Computed values

Compound	Symmetry	System	Method	Remark	Result
trigonal ordered W<sub>0.5</sub>Mo<sub>0.5</sub>S<sub>1.5</sub>Se<sub>0.5</sub>	P-3m1	As<sub>Se</sub>, on 1 of 6 sublattice sites	HSE06+D3(BJ)	-	theoretical energy gap between occupied and unoccupied states 0.000 eV
monoclinic ordered CdSnP<sub>0.5</sub>As<sub>1.5</sub>	C2	Zn<sub>Cd</sub>, on 1 of 8 sublattice sites	r2SCAN	-	theoretical energy gap between occupied and unoccupied states 0.171 eV
trigonal ordered InP<sub>0.5</sub>As<sub>0.25</sub>Sb<sub>0.25</sub>	P3m1	Sb<sub>In</sub> (q = 0) (next to 1 As and 3 Sb), supercell of 32 atoms	r²SCAN+rVV10	-	theoretical energy gap between occupied and unoccupied states 0.000 eV
In2Ga3PAs4	Cm	-	PBEsol	-	theoretical energy gap between occupied and unoccupied states 0.137 eV
cubic InN	-	Se<sub>In</sub>, on 1 of 16 sublattice sites	HSE06	-	theoretical energy gap between occupied and unoccupied states 0.000 eV
orthorhombic TiBrI<sub>2</sub>	Amm2	Hf<sub>Ti</sub>, on 1 of 8 sublattice sites	HSE06+D3(BJ)	-	theoretical energy gap between occupied and unoccupied states 1.049 eV
trigonal InGaAlSb<sub>3</sub>	P3m1	Si<sub>Al</sub> (site 2 of 2), with 25% silicon	r²SCAN+D3(BJ)	-	theoretical energy gap between occupied and unoccupied states 0.000 eV
Mg2WO5	Cmcm	F substituting for O (3-fold site), 1 in 30	DD-r²SCANH	-	theoretical energy gap between occupied and unoccupied states 2.656 eV; total magnetization of the cell 1 Bohr magnetons; largest on-site spin moment 0.462 Bohr magnetons
ZrI2Cl	Amm2	neutral I vacancy (site 3 of 3), 32-atom cell	BEEF-vdW	-	theoretical energy gap between occupied and unoccupied states 0.000 eV
monoclinic ScInGa<sub>2</sub>O<sub>6</sub>	Cm	V<sub>Ga</sub> (q = 0) (4-fold site), supercell of 30 atoms	r²SCAN+rVV10	-	theoretical energy gap between occupied and unoccupied states 1.117 eV
cubic Mn<sub>2</sub>CoAl	F-43m	Au<sub>Al</sub>, with 12.5% gold	PBEsol	doubtful: the moment doesn't fit the electron count, so bands are partly filled on this k-mesh	theoretical energy gap between occupied and unoccupied states 0.000 eV
SnGe2STe2	Pm	In substituting for Sn (next to 3 S and 3 Te), 1 in 4	PBEsol	-	theoretical energy gap between occupied and unoccupied states 0.000 eV
trigonal ordered Ga<sub>0.75</sub>Al<sub>0.25</sub>As<sub>0.125</sub>Sb<sub>0.875</sub>	P3m1	As<sub>Al</sub> (q = 0) (site 1 of 2), supercell of 48 atoms	PBEsol	-	theoretical energy gap between occupied and unoccupied states 0.000 eV
monoclinic Ag<sub>2</sub>CdGeSe<sub>2</sub>Te<sub>2</sub>	C2	Cu<sub>Ag</sub>, on 1 of 8 sublattice sites	AM05	doubtful: the k-points may have missed a band edge, or a crossing of bands	theoretical energy gap between occupied and unoccupied states 0.042 eV
zinc blende HgS	-	Pb<sub>Hg</sub>, with 12.5% lead	PBEsol	-	theoretical energy gap between occupied and unoccupied states 0.000 eV
monoclinic BaLaNiBiO<sub>6</sub>	Cm	-	WC	-	theoretical energy gap between occupied and unoccupied states 0.039 eV
monoclinic MgV<sub>2</sub>P<sub>2</sub>O<sub>10</sub>	C2/m	-	r²SCAN0	-	theoretical energy gap between occupied and unoccupied states 4.835 eV; largest on-site spin moment 1.065 Bohr magnetons
trigonal ordered Hf<sub>0.8</sub>Zr<sub>0.2</sub>S<sub>0.4</sub>Se<sub>1.6</sub>	P3m1	Ta<sub>Hf</sub> (site 4 of 4), on 1 of 12 sublattice sites	r²SCAN0	-	theoretical energy gap between occupied and unoccupied states 0.000 eV
rhombohedral Sr<sub>2</sub>SbBr	R-3m	V<sub>Br</sub> (q = 0), supercell of 28 atoms	HSE06	-	theoretical energy gap between occupied and unoccupied states 0.618 eV; largest on-site spin moment 0.012 Bohr magnetons
orthorhombic ordered CdSe<sub>0.5</sub>Te<sub>0.5</sub>	Pmm2	V<sub>Cd</sub> (q = 0) (site 5 of 6), supercell of 24 atoms	r²SCAN+D3(BJ)-ATM	-	theoretical energy gap between occupied and unoccupied states 0.000 eV
tetragonal Sr<sub>2</sub>MnS<sub>2</sub>F<sub>2</sub>	P-4m2	Fe<sub>Mn</sub>, on 1 of 4 sublattice sites	r²SCANh	-	theoretical energy gap between occupied and unoccupied states 2.039 eV; total magnetization of the cell 1 Bohr magnetons; largest on-site spin moment 4.340 Bohr magnetons
Sn4Ge3Si5	Pm	Mg substituting for Sn (next to 2 Si and 2 Sn), 1 in 8	HSE06	-	theoretical energy gap between occupied and unoccupied states 0.000 eV
Cs2As3	Fmmm	Pb substituting for As (site 2 of 2), 1 in 18	r2SCAN	-	theoretical energy gap between occupied and unoccupied states 0.175 eV
monoclinic ordered WS<sub>1.5</sub>Se<sub>0.5</sub>	Pc	W<sub>i</sub> (q = 0), supercell of 48 atoms	HSE06+D3(BJ)	-	theoretical energy gap between occupied and unoccupied states 0.658 eV
tetragonal PtS	P4<sub>2</sub>/m	Ni<sub>Pt</sub> (site 3 of 3), on 1 of 16 sublattice sites	PBEsol	-	theoretical energy gap between occupied and unoccupied states 0.066 eV
cubic NaCaIrH<sub>6</sub>	F-43m	V<sub>H</sub> (q = 0), supercell of 72 atoms	r²SCANh	-	theoretical energy gap between occupied and unoccupied states 1.813 eV; total magnetization of the cell 1 Bohr magnetons; largest on-site spin moment 0.129 Bohr magnetons
monoclinic In<sub>6</sub>GaP<sub>4</sub>As<sub>3</sub>	Cm	As<sub>In</sub> (q = 0) (site 5 of 6), supercell of 42 atoms	r2SCAN	-	theoretical energy gap between occupied and unoccupied states 0.047 eV
CdHgSTe	R3m	-	r2SCAN	-	theoretical energy gap between occupied and unoccupied states 0.000 eV
monoclinic Tl<sub>2</sub>HgSe<sub>2</sub>	P2<sub>1</sub>/c	Hg<sub>i</sub> (q = 0), supercell of 30 atoms	LDA	-	theoretical energy gap between occupied and unoccupied states 0.000 eV
rhombohedral ordered Si<sub>0.5</sub>Ge<sub>0.5</sub>	R3m	V<sub>Si</sub> (q = 0) (site 5 of 8), supercell of 48 atoms	r2SCAN	-	theoretical energy gap between occupied and unoccupied states 0.000 eV
TlSe-type In<sub>0.5</sub>Ga<sub>0.5</sub>Te	I4/mcm	-	WC	-	theoretical energy gap between occupied and unoccupied states 0.000 eV
Sr2Cu2HfSe5	C2/m	Co substituting for Cu, 25% Co	r²SCAN+rVV10	-	theoretical energy gap between occupied and unoccupied states 0.161 eV